Simulation summary

* NbFePb2O6 (space group P4/mmm, #123), under biaxial strain of +0.8% in the (001) plane: DFT (PBEsol) electronic density of states near the Fermi level (within about 0.2 eV) 0.338 states/eV per atom, spin polarization around the Fermi energy -48.35 %, largest local spin magnetic moment μ_spin 2.981 Bohr magnetons [lab value: unstrained PbFe0.5Nb0.5O3 (alloy, rhombohedral perovskite, R3): ordered moment = 0.8 μB (polycrystal, for Fe, 77 K, neutron diffraction)]
* wurtzite InP (space group P63mc): r2SCAN meta-GGA lowest optical phonon frequency at Γ (imaginary shown as negative) 54.17 cm-1
* NiCoGe (space group P3m1, #156): DFT (PBE) D_calc 8.957 g/cc, mean NN distance 2.389 Å, cell parameter a 4.012 Å, unit-cell edge length c 5.060 Å, mean radius of the first coordination shell around the cobalt site 2.579 Å
* PbSiC2 (space group P3m1): GW (G0W0@PBEsol) calculated min. direct gap 1.379 eV
* ZnSnO2 (space group P4mm, #99): rVV10 (remark: doubtful) directional harmonic mean hole mass ⟨1/m_h*⟩⁻¹ 1.253 m_e
* Sn3Cu2AuNi6 (space group P-3m1, #164), under biaxial strain of -1% in the (0001) plane: PW91 calculated energy gap 0.00 eV
* ScTaH2 (space group Pmmm): DFT (PBE) (remark: doubtful: it includes the strain energy of another functional's geometry) formation energy per atom -0.28 eV per atom
* Ge3Si3N8 (space group P-6, #174), +3% [1-100] uniaxial strain: PET-OMat-S (machine-learned potential) strain energy 8.329 meV per atom, applied uniaxial stress (σ > 0 for tension) 7.816 GPa
* MoWSSe3 (space group P3m1), -1.5% uniaxial strain along [0001]: rev-vdW-DF2 mean transverse normal strain 0.085 %
* InNb2C MAX phase (space group P63/mmc, #194), under biaxial strain of +1.5% in the (11-20) plane: CHGNet 0.3.0 (machine-learned potential) strain energy 2.340 meV per atom, half-trace of the in-plane stress tensor (compression negative) 1.533 GPa
* Bi2FeAlO6 (space group R3): WC (remark: doubtful: it includes the strain energy of another functional's geometry) formation energy per atom -1.68 eV per atom
* InTe (space group C2/m): PET-OMat-S+D3(BJ) (machine-learned potential) (remark: without LO-TO splitting) highest phonon wavenumber at q = 0 (without LO–TO splitting) 180 cm-1